First-principles data

At the HSE06-D3(BJ)//r2SCAN+rVV10 level, the etch step (*O)(*Si)(*SiCl)SiCl + HCl(g) → (*O)(*SiCl)SiCl2 + *SiH (HCl breaking the Si-Si back bond; O inserted in one of its back bonds) on dimerized Si(100)-(2×1) with one terminal Si-Cl bond per dimer atom (1.18 nm² supercell) (remark: r2SCAN+rVV10 missed its lab check on barriers; a lower path may exist) shows an E(TS) − E(adsorbed reactants) of 2.02 eV, an ETS (relative to separated reactants) of 1.86 eV, an Ea,rev of 2.36 eV and an overall reaction barrier, taken as the greatest climb from any state to one after it of 2.02 eV.
At the r2SCAN+rVV10 level, the reaction InMe3 → InMe2* + Me* (dissociative adsorption) on bare β-Si3N4(0001) (1.50 nm² surface cell) (remark: this method missed its lab check on barriers; no saddle was found) shows an activation barrier (from the start of the path) of 0.00 eV.
At the rev-vdW-DF2//r2SCAN+rVV10 level, the reaction O-H* + O-AlCl2* → (O)2AlCl* + HCl (later ligand exchange; following O-H* + AlCl3 → O-AlCl2* + HCl; the grafted Al is bonded to one O and one OH of the surface) on amorphous SiO2 with an areal OH density of 4.1 groups/nm² (surface cell area 1.45 nm²) (remark: r2SCAN+rVV10 missed its lab check on barriers; one patch of a glass that a learned potential made) shows an Ea of 1.26 eV.
At the r2SCAN+rVV10 level, the reaction SiH3* + H* → SiH2* + H2(g) (elimination from an adsorbed fragment; the group's H leaves with the other site's H) at the two atoms of one dimer (Ge-SiH3 and Ge-H) on otherwise H-saturated Si(001)(2×1) (surface cell area 2.36 nm²) (remark: not checked against measurements; a spin crossing wasn't calculated) shows an Ea of 2.43 eV and an overall energy barrier including desorption (largest rise from any state to a later one) of 2.43 eV.
At the rev-vdW-DF2//r2SCAN+rVV10 level, the etch step (*Ge)2GeBr2 + HBr(g) → (*Ge)GeBr3 + *GeH (HBr breaking the Ge-Ge back bond; once the site has reacted with 1 Br2) on dimerized Ge(100)-(2×1) with one terminal Ge-Br bond per dimer atom (1.28 nm² supercell) (remark: r2SCAN+rVV10 missed its lab check on barriers; includes the strain of a crowded layer; one ligand starts as a bridge to another atom; other bonds change too) shows an E(TS) − E(adsorbed reactants) of 1.85 eV, an ETS (relative to separated reactants) of 1.65 eV and an Ea,rev of 0.37 eV.
At the HSE06-D3(BJ)//r2SCAN+rVV10 level, the reaction MoO2Cl* + H2 → MoHOCl(OH)* on hydroxylated monoclinic ZrO2(-111), with 4.5 bridging OH per nm², carrying the product of O-H* + MoO2Cl2 → O-MoO2Cl* + HCl (1.33 nm² surface unit cell) (remark: not checked against measurements; the precursor's own reaction is doubtful) shows an ETS − EIS, with the adsorbed state as initial state (IS) of 1.71 eV, an apparent activation energy relative to the separated reactants of 1.50 eV and an energy change of reaction from isolated reactants to adsorbed products of 0.26 eV.
At the ωB97M-V//r2SCAN+rVV10 level, the reaction O-Hf(C5H5)(NMe2)2* + H2O → O-Hf(C5H5)(NMe2)(OH)* + HNMe2 (co-reactant's ligand exchange; following O-H* + HfCp(NMe2)3 → O-Hf(C5H5)(NMe2)2* + HNMe2; the grafted Hf is bonded to two O of the surface) on hydroxylated m-HfO2(-111) with 2.3 terminal and 2.3 bridging OH groups per nm² (surface cell area 1.31 nm²) (remark: r2SCAN+rVV10 missed its lab check on barriers; a higher saddle may lie on the way; the barrier may be largely the molecule's release from another site) shows a surface reaction barrier from the adsorbed reactant, E_act of 2.26 eV, a TS energy vs. separated reactants of 0.92 eV and a reverse activation energy from the adsorbed products of 0.95 eV.